First-principles data

Task: estimate the r²SCAN+rVV10 with HSE06 band edges result for SnO2 (100) [P42/mnm] contacted by SrRuO3 (100) [Pnma] (remark: this method failed a lab check: a barrier's change between two metals on one substrate).
Answer: electron Schottky barrier 0.00172 eV and hole Schottky barrier 2.85 eV

Task: estimate the r²SCAN+rVV10 with HSE06 band edges result for MoSe2 (0001) [P63/mmc] contacted by Pt (111) [Fm-3m] (remark: this method failed a lab check: a barrier's change between two metals on one substrate).
Answer: electron Schottky barrier 0.774 eV and hole Schottky barrier 0.628 eV

Task: estimate the r²SCAN+rVV10 with HSE06 band edges result for ZnSe (111)A [F-43m] contacted by Pt2B (0001) [P63/mmc] (remark: this method failed a lab check: a barrier's change between two metals on one substrate).
Answer: electron Schottky barrier 1.55 eV and hole Schottky barrier 0.794 eV

Task: estimate the r²SCAN with HSE06 band edges result for the YSi/AlAs (001) contact (remark: this method failed a lab check: a barrier's change between two contacts on one III–V crystal; this method failed a lab check: a barrier's change between two nitrides or other such compounds on Si or Ge).
Answer: electron Schottky barrier -0.0898 eV and hole Schottky barrier 2.08 eV

Task: estimate the r²SCAN+rVV10 with HSE06 band edges result for ScAlN2 (010) [Pmc21] [wurtzite (10-10)] contacted by W (100) [Pm-3n] (remark: this method failed a lab check: a barrier's change between two metals on one substrate).
Answer: electron Schottky barrier 1.81 eV and hole Schottky barrier 2.40 eV

Q: What does r²SCAN+rVV10 with HSE06 band edges give for Fm-3m Au(100) on I4/mmm Nd2O2Te(103), fit 3 (remark: this method failed a lab check: a barrier's change between two metals on one substrate; 4f levels left out)?
A: The electron Schottky barrier is 1.27 eV and the hole Schottky barrier is 0.902 eV.

Q: What does r²SCAN+rVV10 with HSE06 band edges give for MnTe (10-10) [P63/mmc] contacted by Mg (10-10) [P63/mmc], coincidence cell 3 (remark: this method failed a lab check: a barrier's change between two metals on one substrate)?
A: The electron Schottky barrier is 0.331 eV and the hole Schottky barrier is 0.734 eV.

Task: estimate the r²SCAN+rVV10 with HSE06 band edges result for Fm-3m Au(111) on R-3m KLaO2(10-14), fit 3 (remark: this method failed a lab check: a barrier's change between two metals on one substrate).
Answer: electron Schottky barrier 3.68 eV and hole Schottky barrier 1.45 eV

Task: estimate the r²SCAN+rVV10 with HSE06 band edges result for ZrMo2O8 (001) [C2/c] contacted by MoP (10-10) [P-6m2] (remark: this method failed a lab check: a barrier's change between two metals on one substrate).
Answer: electron Schottky barrier 0.590 eV and hole Schottky barrier 3.74 eV

Q: What does r²SCAN+rVV10 with HSE06 band edges give for Cmcm HfGe2(001) on Pnna BiNbO4(010) (remark: this method failed a lab check: a barrier's change between two metals on one substrate)?
A: The electron Schottky barrier is 1.69 eV and the hole Schottky barrier is 2.45 eV.

Task: estimate the r²SCAN+rVV10 with HSE06 band edges result for Cu2CdSnTe4 (103) [I-42m] contacted by Pt2Si (100) [I4/mmm] (remark: this method failed a lab check: a barrier's change between two metals on one substrate).
Answer: electron Schottky barrier 0.266 eV and hole Schottky barrier 0.246 eV

Task: estimate the r²SCAN with HSE06 band edges result for RuO2 on AlGaAs2(001) (remark: this method failed a lab check: a barrier's change between two contacts on one III–V crystal; this method failed a lab check: a barrier's change between two nitrides or other such compounds on Si or Ge).
Answer: electron Schottky barrier 0.995 eV and hole Schottky barrier 0.744 eV